First-principles data

| formula | space group | functional | E_f [eV per atom] |
|---|---|---|---|
| Cd4BeSe5 | I-4, tetragonal | LDA | -0.6 |